Task: estimate the DFT (r2SCAN) result for Cr5Rh in P4/mmm.
Answer: net spin moment 0.5 μ_B/atom

Task: estimate the r2SCAN+rVV10 result for orthorhombic CuMgInTe$_{3}$ in C222.
Answer: net spin moment 0.0 μ_B/atom

Q: What does r2SCAN+rVV10 give for tetragonal Rb$_{8}$Na in I4/mmm (remark: the magnetic order is undecided)?
A: The net spin moment is 0.0 μ_B/atom.

Task: estimate the DFT (r2SCAN) result for orthorhombic MgHf$_{2}$N$_{3}$ in Immm.
Answer: net spin moment 0.0 μ_B/atom

Q: What does r2SCAN+rVV10 give for tetragonal K$_{3}$BiCl$_{6}$ in P4$_{2}$/m?
A: The net spin moment is 0.0 μ_B/atom.

Task: estimate the DFT (r2SCAN) result for L12 DyAl$_{3}$ (remark: 4f moments left out).
Answer: net spin moment 0.0 μ_B/atom

Q: What does r2SCAN+rVV10 give for hexagonal TaNb$_{3}$Te$_{8}$ in P$\bar{6}$m2 (remark: the magnetic order is undecided)?
A: The net spin moment is 0.0 μ_B/atom.

Task: estimate the vdW-DF-cx result for rhombohedral GeSb$_{2}$Se$_{4}$ in R$\bar{3}$m.
Answer: net spin moment 0.0 μ_B/atom

Task: estimate the DFT (r2SCAN) result for triclinic Ag$_{16}$Hg$_{7}$PdGe$_{8}$S$_{32}$ in P1.
Answer: net spin moment 0.0 μ_B/atom

Q: What does optB86b-vdW give for tetragonal MgGa$_{2}$SiN$_{4}$ in I$\bar{4}$2m?
A: The net spin moment is 0.0 μ_B/atom.

Task: estimate the DFT (r2SCAN) result for monoclinic Ba$_{2}$Zn$_{2}$(PO$_{4}$)$_{2}$(TeO$_{3}$) in P2$_{1}$/c.
Answer: net spin moment 0.0 μ_B/atom

Task: estimate the r2SCAN0 result for rhombohedral Sr$_{7}$Zr$_{8}$Sn(BO$_{3}$)$_{16}$ in R$\bar{3}$.
Answer: net spin moment 0.0 μ_B/atom

Q: What does DFT (r2SCAN) give for orthorhombic Sr$_{3}$Fe$_{2}$O$_{5}$ in Immm?
A: The net spin moment is 0.0 μ_B/atom.

Q: What does hybrid DFT (HSE06) give for stannite Cu$_{2}$CdSiTe$_{4}$ in I$\bar{4}$2m?
A: The net spin moment is 0.0 μ_B/atom.

Q: What does DFT (r2SCAN) give for cubic LiPdGa$_{2}$ in Fm$\bar{3}$m?
A: The net spin moment is 0.0 μ_B/atom.

Q: What does DFT (r2SCAN) give for Cu8HfTi15O40 in P1?
A: The net spin moment is 0.0 μ_B/atom.

Task: estimate the DFT (r2SCAN) result for trigonal Eu$_{2}$In$_{3}$Al in P3m1 (remark: the magnetic order is undecided).
Answer: net spin moment 2.3 μ_B/atom

Q: What does r2SCAN+rVV10 give for tetragonal TiRh$_{2}$Cu in P4/mmm?
A: The net spin moment is 0.0 μ_B/atom.

Q: What does hybrid DFT (HSE06) give for monoclinic Tl$_{8}$TeS$_{7}$O$_{24}$F$_{8}$ in Cm?
A: The net spin moment is 0.0 μ_B/atom.

Q: What does DFT (r2SCAN) give for trigonal Ca$_{7}$MgTa$_{32}$O$_{88}$ in P312?
A: The net spin moment is 0.0 μ_B/atom.

Task: estimate the r2SCAN+rVV10 result for orthorhombic Sr$_{3}$In$_{11}$ in Immm.
Answer: net spin moment 0.0 μ_B/atom

Task: estimate the DFT (r2SCAN) result for trigonal Ni$_{2}$Al in P$\bar{3}$m1.
Answer: net spin moment 0.0 μ_B/atom

Q: What does HSEsol give for monoclinic Ca$_{2}$ZnO$_{3}$ in C2/c?
A: The net spin moment is 0.0 μ_B/atom.

Q: What does r2SCAN+rVV10 give for triclinic BiCuP$_{2}$S$_{6}$ in P$\bar{1}$?
A: The net spin moment is 0.0 μ_B/atom.

Task: estimate the DFT (r2SCAN) result for tetragonal Fe$_{3}$Co$_{4}$Ge in P4/nmm.
Answer: net spin moment 2.0 μ_B/atom

Task: estimate the hybrid DFT (HSE06) result for tetragonal Ga$_{4}$SnSb$_{2}$Te in I$\bar{4}$2m.
Answer: net spin moment 0.0 μ_B/atom

Q: What does r2SCAN+rVV10 give for monoclinic Sc$_{5}$AsSe$_{5}$ in C2/m?
A: The net spin moment is 0.0 μ_B/atom.

Q: What does r2SCAN+D4 give for monoclinic BiSe$_{2}$ in C2/m?
A: The net spin moment is 0.0 μ_B/atom.

Task: estimate the DFT (r2SCAN) result for monoclinic Sr$_{2}$La$_{2}$O$_{5}$ in C2/c.
Answer: net spin moment 0.0 μ_B/atom

Q: What does DFT (r2SCAN) give for monoclinic AgBi$_{5}$Nb$_{4}$O$_{18}$ in Cm?
A: The net spin moment is 0.0 μ_B/atom.

Task: estimate the r2SCAN+rVV10 result for Tl3InO6 in R-3.
Answer: net spin moment 0.0 μ_B/atom

Task: estimate the DFT (r2SCAN) result for pyrite-type PtN$_{2}$.
Answer: net spin moment 0.0 μ_B/atom